Simulation summary

| formula | system | method | r(H–N) for the bond made in the reaction [Å] | Mayer bond order of the H–N bond formed in the reaction |
|---|---|---|---|---|
| the reactant complex of the gas-phase protolysis Zr(N(CH3)2)4 + CH3OH → Zr(N(CH3)2)3(CH3O) + HN(CH3)2 | singlet | ωB97X-D3(BJ) | 2.58 | 0.00 |